First-principles data

At the HSE06+D3 level, a 2D slab of InGaS2Se in Cmc2_1 (3 monolayers) (remark: doubtful: the cell may not be fully relaxed) shows a valence band maximum below the vacuum level of 7.0 eV. At the PET-OMat-S (machine-learned potential) level, a neutral Ni vacancy in PtPd4Ni4 in I4/mmm (27-atom cell, from the pure elements) shows a ΔEf of 1.2 eV. At the DFT-LDA level, Al substituting for Sn (site 1 of 2) in Mn2FeSn3 in Cmmm (1 in 18) (remark: doubtful: it includes the strain energy of another functional's geometry) shows a ΔE_sub of -0.2 eV. At the GGA-PBEsol level, a neutral vacant gadolinium site in GdFe2 in Fd-3m (24-atom cell, Fe-rich growth conditions) shows a ΔEf of 2.1 eV. According to SevenNet-0+D3(BJ) (machine-learned potential), In6TeSeF14 in Cm has a maximum phonon frequency at Γ (simulation cell) of 439.9 cm⁻¹. According to HSE, a bismuth dopant on a tellurium site (next to 3 Cd and 1 Mg) in MgCd3S3Te in Cm (substituted fraction x = 1/4) (remark: doubtful: a missing or small moment may come from starting with too little spin, or none) has a calculated E_gap (HOMO-LUMO) of 0.000 eV, a total spin moment per cell of 0.000 Bohr magnetons and a largest atomic spin magnetic moment of 0.000 Bohr magnetons. According to MACE-MPA-0 (machine-learned potential), a tantalum substitutional in fcc Ir (substituted fraction x = 1/27) has a ΔE_sub of -2.1 eV. According to r²SCAN, a (100)-oriented slab of CaScTaIr2 (roughly 9 Å in thickness, outermost Ir sites occupied by Rh) has an electronic density of states near the Fermi level (within about 0.2 eV) of 0.651 states/eV per atom, a spin polarization near the Fermi level of 6.29 % and a largest atomic spin magnetic moment of 0.389 Bohr magnetons. At the GGA-PBEsol level, Sc2GaSn3 in I41/amd shows a volume of 21 A^3/atom. At the GGA-PBEsol level, elpasolite Cs2NaTbCl6 shows a unit-cell parameter a of 10.68 angstrom. In experiments on Cs2NaTbCl6 (Fm-3m), a = 10.767 Å (elpasolite (cubic K2NaAlF6 type), powder X-ray diffraction). At the r2SCAN+rVV10 level, Ni2AuAgSn4 in C2/m shows a volume of 19 A^3/atom. According to HSE03+SOC, the (10-10) facet of LaScPd2Ga2 in P-3m1 (t_film = 7.7 Å) has an electronic density of states near the Fermi level (within about 0.2 eV) of 0.689 states/eV per atom.